Calculated properties

Formula  System  Method  Remark  log10 of the first-order rate constant for reaction of the adsorbed species, in s⁻¹, at 250 °C
amine-functionalized monoclinic HfO₂(001) bearing 3.8 bridging NH₂ and 3.8 bridging OH groups per square nanometer  reaction Mo(CO)6 → MoC6O6* (in which its C bonds to the surface's O), 1.06 nm² cell, gas at 10 Pa  transition-state theory on rev-vdW-DF2//r2SCAN+rVV10  this method missed its lab check on sticking probabilities; the slab has a lower form; with estimated vibrations  5.8